Computed values

- amorphous HfO2 surface with F at an areal density of 6.7 atoms/nm², C atom (bonded to 3 H and C) of intact adsorbed acetic acid, coverage = 0.84/nm2: PBEsol ΔSCF on r²SCAN+rVV10 geometries (remark: its lab check passed, but had no case like this; one small patch, and a learned potential made the glass; the surface is metastable, as it has a lower form; at best metastable, as a reacted form is lower; a bond of the surface opens) C 1s core ionization energy (relative to the vacuum level of the surface with no adsorbate, calibrated using one experimental peak) 291.51 eV
- clean diamond(100) in the symmetric-dimer (2×1) structure, C atom (in CH3; bonded to 3 H, and to C of the surface) of reacted SiMe3Cl (split into C2H6ClSi (on C) and CH3 (on C)), coverage = 0.99/nm2: PBEsol ΔSCF on r²SCAN+rVV10 geometries (remark: its lab check passed, but had no case like this; other products may be lower) C 1s core ionization energy (relative to the vacuum level of the surface with no adsorbate, calibrated using one experimental peak) 289.82 eV, ΔEB(C 1s) relative to the substrate line -1.25 eV
- hydroxylated w-ZnO(0001) with a bridging OH coverage of 5.6 nm⁻², C atom (in C2H5; bonded to 2 H and C, and to Zn of the surface) of reacted ZnEt2 (split into C2H5Zn (on O) and C2H5 (on Zn)), coverage = 0.92/nm2: PBEsol ΔSCF on r²SCAN+rVV10 geometries (remark: its lab check passed, but had no case like this; the slab has an unscreened polarization field; the slab's own field lowers the top's lines by roughly 0.2 eV against the substrate's; other products may be lower) C 1s core ionization energy (relative to the vacuum level of the surface with no adsorbate, calibrated using one experimental peak) 286.62 eV
- bare Pd(111) surface, C atom (in C2H5Zn; bonded to 2 H, C and Zn) of the adsorbed product of the step ZnEt2 → ZnEt* + Et*, coverage = 0.95/nm2: RPBE ΔSCF on r²SCAN+rVV10 geometries (remark: its lab check passed, but had no case like this; the product may have lower forms) EB(C 1s) (EF = 0, calibrated to one experimental line) 283.00 eV
- bare AlN (10-10) substrate, C atom (in C12H10Co2O6; bonded to O and Co, and to N of the surface; one of 2 alike) of reacted dicobalt hexacarbonyl tert-butylacetylene (rearranged), coverage = 0.59/nm2: r²SCAN ΔSCF on r²SCAN+rVV10 geometries (remark: its lab check passed, but had no case like this; other products may be lower; less sure, as electrons probably drifted into a level that the hole pulls down) C 1s core ionization energy (relative to the vacuum level of the surface with no adsorbate, calibrated using one experimental peak) 291.99 eV
- p(2×1)-O/W(110) (0.5 ML, threefold hollow), C atom (in C3H9Si; bonded to 3 H and Si; one of 3 alike) of reacted SiMe3Cl (split into C3H9Si (on O) and Cl (on W)), coverage = 0.88/nm2: PBEsol ΔSCF on r²SCAN+rVV10 geometries (remark: its lab check passed, but had no case like this; other products may be lower) EB(C 1s) (EF = 0, calibrated to one experimental line) 284.13 eV
- bare Ta(110) surface, C atom (in C6H14NSi; bonded to H, N and 2 C; one of 2 alike) of reacted SiH3(NiPr2) (split into C6H14NSi (on Ta) and 3 × H (on Ta)), coverage = 0.81/nm2: RPBE ΔSCF on r²SCAN+rVV10 geometries (remark: its lab check passed, but had no case like this; other products may be lower; a charge-transfer final state, so the main line may lie higher) EB(C 1s) (EF = 0, calibrated to one experimental line) 285.37 eV
- amorphous SiO2 with 2.1 OSiMe3 and 2.1 OH per nm², C atom (in C5H10O2; bonded to 4 C) of reacted tBuCOOH (turned into C6H13O2 (with CH3 from the slab, on Si)), coverage 0.69 per nm²: HSE06 ΔSCF on r²SCAN+rVV10 geometries (remark: its lab check passed, but had no case like this; one small patch, and a learned potential made the glass; the surface is metastable, as it has a lower form; other products may be lower) C 1s core ionization energy (relative to the vacuum level of the surface with no adsorbate, calibrated using one experimental peak) 289.74 eV
- hydroxylated bixbyite In2O3(111), with 3.4 bridging OH per nm², C atom (in C9H17N2Zr; bonded to 3 H and N; 1.8 Å above the adsorbate-free surface's top heavy atom; one of 3 alike) of the adsorbed product of the step O-H* + ZrCp(NMe2)3 → O-Zr(C5H5)(NMe2)2* + HNMe2, coverage 0.56 per nm²: r²SCAN ΔSCF on r²SCAN+rVV10 geometries (remark: its lab check passed, but had no case like this; the product may have lower forms) C 1s core ionization energy (relative to the vacuum level of the surface with no adsorbate, calibrated using one experimental peak) 289.87 eV
- clean β-Si3N4(0001) surface, C atom (in C8H12Pt; bonded to H, 2 C and Pt) of reacted Pt(MeCp)Me3 (split into C9H15Pt (on N and Si) and H (on N)), coverage = 0.67/nm2: HSE06 ΔSCF on r²SCAN+rVV10 geometries (remark: its lab check passed, but had no case like this; the surface is metastable, as it has a lower form; other products may be lower; less sure, as electrons probably drifted into a level that the hole pulls down) C 1s core ionization energy (relative to the vacuum level of the surface with no adsorbate, calibrated using one experimental peak) 291.45 eV
- bare θ-TaN(0001), ending in Ta, C atom (in CH3; bonded to 3 H, and to 3 Ta of the surface) of reacted SiMe3Cl (split into C2H6Si (on Ta), CH3 (on Ta) and Cl (on Ta)), coverage = 1.12/nm2: RPBE ΔSCF on r²SCAN+rVV10 geometries (remark: its lab check passed, but had no case like this; the surface is metastable, as it has a lower form; other products may be lower) EB(C 1s) (EF = 0, calibrated to one experimental line) 284.40 eV
- Si(100)-(2×1) with every dimer capped by one OH and one H, the OH groups aligned on one side of the row, C atom (in a molecule with no bond to the surface; bonded to 3 H and O) of intact adsorbed SiMe3(OMe), coverage = 0.85/nm2: r²SCAN ΔSCF on r²SCAN+rVV10 geometries (remark: its lab check passed, but had no case like this; the surface is metastable, as it has a lower form) C 1s core ionization energy (relative to the vacuum level of the surface with no adsorbate, calibrated using one experimental peak) 291.84 eV
- bare amorphous Al2O3, C atom (in C2H5; bonded to 2 H and C, and to Al of the surface) of reacted ZnEt2 (split into C2H5Zn (on O) and C2H5 (on Al)), coverage 0.90 per nm²: HSE06 ΔSCF on r²SCAN+rVV10 geometries (remark: its lab check passed, but had no case like this; one small patch, and a learned potential made the glass; other products may be lower) C 1s core ionization energy (relative to the vacuum level of the surface with no adsorbate, calibrated using one experimental peak) 289.03 eV
- Ru(0001), with a full layer of H in fcc hollows, C atom (in a molecule with no bond to the surface; bonded to H and 2 C; one of 5 alike) of intact adsorbed PhSH, coverage 0.99 per nm²: PBEsol ΔSCF on r²SCAN+rVV10 geometries (remark: its lab check passed, but had no case like this; a charge-transfer final state, so the main line may lie higher) EB(C 1s) (EF = 0, calibrated to one experimental line) 284.27 eV
- clean (100) surface of germanium with p(2×2) ordering of buckled dimers, C atom (bonded to O and 2 C, and to Ge of the surface) of intact adsorbed acetone, coverage = 0.78/nm2: PBEsol ΔSCF on r²SCAN+rVV10 geometries C 1s core ionization energy (relative to the vacuum level of the surface with no adsorbate, calibrated using one experimental peak) 290.01 eV
- clean, dimerized Si0.5Ge0.5(100) with p(2x2) dimer buckling, C atom (in C8H13Pt; bonded to H and 2 C; C-C 1.37 to 1.42 Å) of reacted Pt(MeCp)Me3 (split into C8H13Pt (on Ge and Si) and CH3 (on Si)), coverage = 0.82/nm2: HSE06 ΔSCF on r²SCAN+rVV10 geometries (remark: its lab check passed, but had no case like this; one random arrangement of the alloy; other products may be lower; less sure, as electrons probably drifted into a level that the hole pulls down) C 1s core ionization energy (relative to the vacuum level of the surface with no adsorbate, calibrated using one experimental peak) 289.43 eV
- bare Cu(100) surface, C atom (bonded to H, 2 C and Hf; one of 5 alike) of intact adsorbed HfCp(NMe2)3, coverage = 0.99/nm2: PBEsol ΔSCF on r²SCAN+rVV10 geometries (remark: its lab check passed, but had no case like this; the hole is probably overscreened in this small cell; a charge-transfer final state, so the main line may lie higher) EB(C 1s) (EF = 0, calibrated to one experimental line) 285.45 eV
- bare Co(0001) surface, C atom (bonded to H and 2 C, and to Co of the surface; C-C 1.43 to 1.44 Å, C-surface Co 2.02 Å; one of 2 alike) of intact adsorbed PhSH, coverage = 1.19/nm2: RPBE ΔSCF on r²SCAN+rVV10 geometries (remark: its lab check passed, but had no case like this; at best metastable, as a reacted form is lower) EB(C 1s) (EF = 0, calibrated to one experimental line) 284.37 eV
- hydroxyl-covered monoclinic ZrO2(-111) with a bridging OH density of 4.5 × 10¹⁴ cm⁻², C atom (bonded to 2 H, C and Si) of intact adsorbed Si(nPr)(OMe)3, coverage = 0.75/nm2: PBEsol ΔSCF on r²SCAN+rVV10 geometries (remark: its lab check passed, but had no case like this; a bond of the surface opens) C 1s core ionization energy (relative to the vacuum level of the surface with no adsorbate, calibrated using one experimental peak) 289.27 eV
- bare Al(111) surface, C atom (bonded to H, O and 2 C) of intact adsorbed iPrOH, coverage = 0.91/nm2: PBEsol ΔSCF on r²SCAN+rVV10 geometries (remark: its lab check passed, but had no case like this; the hole is probably overscreened in this small cell) EB(C 1s) (EF = 0, calibrated to one experimental line) 287.36 eV
- hydroxylated anatase TiO2(001), with 4.7 terminal OH per nm², C atom (bonded to 3 H and In; one of 3 alike) of intact adsorbed InMe3, coverage 0.78 per nm²: PBEsol ΔSCF on r²SCAN+rVV10 geometries (remark: its lab check passed, but had no case like this; the real surface's full reconstruction is left out) C 1s core ionization energy (relative to the vacuum level of the surface with no adsorbate, calibrated using one experimental peak) 288.62 eV
- clean NiSi(010) surface (indexed in Pnma with b as the shortest axis), C atom (bonded to 2 H, C and Zn) of intact adsorbed ZnEt2, coverage = 0.44/nm2: PBEsol ΔSCF on r²SCAN+rVV10 geometries (remark: its lab check passed, but had no case like this; the thin slab distorts; the surface is metastable, as it has a lower form; at best metastable, as a reacted form is lower) EB(C 1s) (EF = 0, calibrated to one experimental line) 283.33 eV
- Ir(111) with a quarter monolayer of O adsorbed at fcc hollows in a (2×2) pattern, C atom (bonded to 3 H and C; C-C 1.53 Å) of intact adsorbed tBuNH2, coverage = 0.98/nm2: r²SCAN ΔSCF on r²SCAN+rVV10 geometries (remark: its lab check passed, but had no case like this; the hole is probably overscreened in this small cell) EB(C 1s) (EF = 0, calibrated to one experimental line) 284.93 eV
- bare Mo(110) surface, C atom (bonded to 3 H and Si; one of 3 alike) of intact adsorbed SiMe3F, coverage = 0.89/nm2: PBEsol ΔSCF on r²SCAN+rVV10 geometries (remark: its lab check passed, but had no case like this; at best metastable, as a reacted form is lower; the hole is probably overscreened in this small cell) EB(C 1s) (EF = 0, calibrated to one experimental line) 284.45 eV
- clean β-Ga2O3(010) surface, C atom (in C2H5; bonded to 3 H and C) of reacted ZnEt2 (split into C2H5Zn (on Ga and O) and C2H5 (on Ga)), coverage = 0.73/nm2: PBEsol ΔSCF on r²SCAN+rVV10 geometries (remark: its lab check passed, but had no case like this; the surface is metastable, as it has a lower form; other products may be lower) C 1s core ionization energy (relative to the vacuum level of the surface with no adsorbate, calibrated using one experimental peak) 290.55 eV